| compound | system | method | remark | substitutional energy [eV] |
|---|---|---|---|---|
| A15 V3Ni | Bi replacing vanadium, sublattice concentration 1/24 | LDA | doubtful: it includes the strain energy of another functional's geometry | 1.93 |